Simulation summary

Compound	Space group	Case	Method	Remark	Result
ordered In0.75Ga0.25As	#6	P at the As position (P_{As}) (site 4 of 4), 1-in-16 replacement	DFT-LDA	doubtful: it includes the strain energy of another functional's geometry	substitution energy E_sub -0.03 eV
Ti2HfMoC4	C2/m	-	r²SCAN+SOC	-	density of states within about 0.2 eV of the Fermi energy 0.318 states/eV per atom
Y2CuGe6	Amm2	(010) surface, 6.0 Å film	PET-OMAD-S (machine-learned potential)	-	surface energy σ 1.04 J/m^2
HfZr4Se10	C2/m	sheet, 1 layer	r²SCAN+D3(BJ)-ATM	-	electron affinity χ 5.10 eV
MgScAu	#189	Zn at the Au position (Zn_{Au}) (next to 3 Mg and 6 Sc), 1-in-9 replacement	HISS	-	density of states within about 0.4 eV of the Fermi energy 0.608 states/eV per atom
Sr2LaInTe4	#10	neutral Te vacancy (V_{Te}) (next to 1 In, 2 La and 3 Sr), 32-atom supercell, referenced to the pure elements	DFT (PBEsol)	-	ΔE_f 3.76 eV
In2Ga3N3As2	#8	-	r2SCAN meta-GGA	-	formation energy -0.19 eV atom⁻¹
TiNi2Cu(001) surface	#59	d_slab = 4.4 Å	r2SCAN meta-GGA	-	density of states within about 0.2 eV of the Fermi energy 0.782 states/eV per atom